Computed values

Crystal, Space group, Theory, Remark, Result
Ni37Os2O40, #2, r²SCAN+U, -, largest local moment 1.66 Bohr magnetons; μ0M 0.03 T; FM stabilisation energy against the most favourable competing order -95 meV per magnetic atom
Mg2Cd3TeS4, #119, r²SCAN+rVV10, -, K0 57 GPa
Ca3YO3N, #121, r2SCAN, -, mean atomic volume 14.2 Å³/atom
Sc2Zr7N10 (001) surface, #63, r2SCAN, -, E_surf 1.52 J/m^2
Sr4TiO6, #139, r2SCAN, -, E_f -3.20 eV per atom
Li16Zn8Al16Se39 (011) surface, #1, r²SCAN+rVV10, may be polar, E_surf 0.72 J/m^2
Cs2LiGaAs2, Cmce, HSE06+D3, -, mean atomic volume 26.6 Å³/atom
Cd2TeS (11-20) surface, #156, r²SCAN+rVV10, -, E_surf 0.31 J/m^2
Ba3PbN (111) surface, #221, r2SCAN, -, E_surf 0.25 J/m^2
BeGa2Se4, #82, r2SCAN, -, r2SCAN electronic dielectric constant 6.74
Ac3AgSiSe7, P63, r²SCAN+rVV10, -, E_f -1.72 eV per atom
Sr3Bi2Si3S12 (211) surface, #230, r²SCAN+rVV10, may be polar, E_surf 0.74 J/m^2
Ba3La2Sb3, #193, r2SCAN, -, K0 35 GPa
I-copper tungsten sulfide, -, rev-vdW-DF2, -, mean atomic volume 21.2 Å³/atom
Ac2CuO4, #139, r2SCAN, -, K0 126 GPa
La7YAl8O24 (211) surface, #221, r2SCAN, -, E_surf 2.07 J/m^2